monoclinic In4AsSb3 (010) surface (C2/m), 6.2 Å film / HSE06 (remark: doubtful) / average DOS within approximately ±0.2 eV of the Fermi level: 0.455 states/eV per atom
monoclinic Zr2VN2 (110) surface (C2/m), 8.2 Å film / MS-PBEl (remark: doubtful: it includes the strain energy of another functional's geometry) / surface formation energy: 2.5 J m⁻²
FeAs2O (Pmc21), neutral O vacancy, 32-atom cell / r2SCAN+rVV10 / average outward displacement of the defect's nearest neighbors: -0.426 angstrom / maximum change in position of a host atom: 1.826 angstrom
AuAg4, (110)-oriented film, about 9 Å thick ({210} on the underlying cubic axes), with Pd for the outermost Ag / r²SCAN (remark: doubtful) / average DOS within approximately ±0.2 eV of the Fermi level: 0.300 states/eV per atom
Ca4AuZn (P4/mmm) / rev-vdW-DF2 / average DOS within approximately ±0.2 eV of the Fermi level: 0.845 states/eV per atom
orthorhombic Y3Co (001) surface (Pnma), 15.4 Å film / PBEsol / average DOS within approximately ±0.2 eV of the Fermi level: 1.304 states/eV per atom
monoclinic Ga5P2As2Sb (100) surface (C2), 8.9 Å film / MACE-MPA-0+D3(BJ) (machine-learned potential) / surface formation energy: 1.1 J m⁻²
NpFe2Ge2 (I4/mmm) / rev-vdW-DF2 (remark: doubtful: the run may have ended in a false, metastable or unconverged electronic or spin state) / average DOS within approximately ±0.2 eV of the Fermi level: 2.761 states/eV per atom / max. atomic spin moment ms: 0.000 μ_B